First-principles data

## Li5CrCl8 (Cmmm), neutral Li vacancy (site 2 of 2), 28-atom cell, from the pure elements
DFT (PBEsol) results
formation energy E_f: 4.05 eV

## trigonal TaPt₃S₄Se₄ (P3m1, trigonal), neutral Se vacancy (site 4 of 4), 36-atom supercell, referenced to the pure elements
TM results
remark: doubtful: it includes the strain energy of another functional's geometry
formation energy E_f: 1.87 eV

## TiNb14Al (P4/mmm), neutral Nb vacancy (site 3 of 5), 32-atom cell, from the pure elements
rev-vdW-DF2 results
remark: doubtful: it includes the strain energy of another functional's geometry
formation energy E_f: 3.00 eV

## Mo2SSe3 (P3m1), neutral S vacancy, 24-atom cell, from the pure elements
r²SCAN+D3(BJ) results
formation energy E_f: 3.65 eV